Computed values

DFT-PBEsol predicts that trigonal RhC₆N₆H₃ (#162) (biaxially strained by +2.4% in the (0001) plane, cell otherwise fixed) has a calculated band gap Eg of 5.2 eV.
DFT-PBEsol predicts that orthorhombic Ti-Ta-Cr compound TiTaCr (#74) has an average volume per atom of 15 Å³/atom.
DFT-PBEsol gives tetragonal Ti-Cu-Ni compound Ti₅CuNi₂ (#131) an average volume per atom of 14 Å³/atom.
PBEsol+SOC predicts that hexagonal NaPuCO₅ (#194) has a magnetic moment per atom of 0.3 μ_B/atom.
rVV10 gives trigonal Pt₂PdSe₆ (platinum palladium selenide) (#162) (ordered P3̄1m structure with 33% unlike-atom pairs) a formation energy from the elements of -0.3 eV per atom.
vdW-DF2 gives trigonal Sn₂ZrSe₄Te₂ (#164) a calculated band gap Eg of 0.0 eV.
DFT-HSE06 gives monoclinic AgZnNbO₄ (silver zinc niobium oxide) (#5) (ordered C2 structure) a calculated band gap Eg of 2.7 eV.
LAK predicts that RuGaO4 (P21/c) has a magnetic moment per atom of 0.5 μ_B/atom.
DFT-HSE06 gives cubic Rh-Fe compound RhFe₇ (#225) (fixed RhNi₇ cell) a magnetic moment per atom of 2.7 μ_B/atom.
PET-OMat-S (machine-learned potential) predicts that tetragonal UAgSb₂ (uranium silver antimonide) (#129) has a lowest optical phonon frequency at Γ (imaginary shown as negative) of 50.74 cm^-1.
AM05 gives δ-Al₃Ni₂ (shear strain of +0.75% between the [11̄00] and [0001] directions) a density of states within about 0.2 eV of the Fermi energy of 0.259 states/eV per atom, a ΔE vs. the undeformed cell of 0.214 meV/atom and a shearing stress of 0.690 GPa.
HSE06@PBE predicts that trigonal ordered GaSe₀.₇₅S₀.₂₅ (#156) has a calculated minimum direct band gap of 1.842 eV.
DFT-PBEsol gives trigonal Mn₃ZnSeTe₃ (#156) (fixed Cd₃ZnSeTe₃ cell) a maximum site-projected spin moment of 4.385 Bohr magnetons and a median photon energy of the optical transitions of 3.860 eV.
PBEsol+DMFT gives cubic Fe-Pt-Ni compound Fe₆PtNi (#225) (+2.25% equibiaxial strain in (110)) a maximum PM-phase persistent d-shell moment of 1.854 Bohr magnetons, a maximum instantaneous local moment of a d shell of 2.420 Bohr magnetons and a m*/m_band of 4.216.
BEEF-vdW predicts that tetragonal NbAs (niobium arsenide) (#109) (under uniaxial strain of -0.75% in the [110] direction) has a ΔE vs. the undeformed cell of 0.934 meV/atom and a longitudinal stress in uniaxial tension (+) or compression (−) of -2.210 GPa.
DFT-PBEsol predicts that tetragonal Sr-Au-Zn compound SrAu₅Zn (#119) (at 5 gigapascals) (remark: doubtful) has a density of states within about 0.2 eV of the Fermi energy of 0.411 states/eV per atom.
DFT-r2SCAN gives tetragonal Zr-Ru-Zn compound Zr₃RuZn₂ (#139) (ordered I4/mmm structure with 67% unlike-atom pairs) a ρ_calc of 7.746 g/cc, an average nearest-neighbour interatomic distance of 2.857 Å, a unit-cell parameter a of 4.685 Å and a c of 19.75 Å.
PET-MAD-S 1.6 (machine-learned potential) gives orthorhombic Mg₂CdSe₂Te (#36) a formation energy from the elements of -1.1 eV per atom.
rSCAN gives tetragonal KLiMoO₄ (potassium lithium molybdenum oxide) (#82) a calculated minimum direct band gap of 5.179 eV.
DFT-r2SCAN gives Zr₂GeC MAX phase a bulk elastic modulus of 152 GPa.
HSEsol gives monoclinic AsS₂ (#4) a calculated minimum direct band gap of 1.794 eV.
PET-MAD-S 1.6 (machine-learned potential) predicts that tetragonal ScPb₂TaO₆ (scandium lead tantalum oxide) (#123) (at 8 gigapascals) has an average volume per atom of 13 Å³/atom.
DFT-HSE06 gives trigonal Al₃LuSc₂O₉ (aluminum lutetium scandium oxide) (#156) an average volume per atom of 12 Å³/atom.
HSEsol gives tetragonal NaLaSn₂O₆ (sodium lanthanum tin oxide) (#123) a calculated minimum direct band gap of 3.886 eV.